Calculated properties

orthorhombic HfTe5(010)/cubic PoO2(111); r²SCAN+rVV10 with HSE06 band edges (remark: this method failed a lab check: a barrier's change between two metals on one substrate); hole barrier 2.03 eV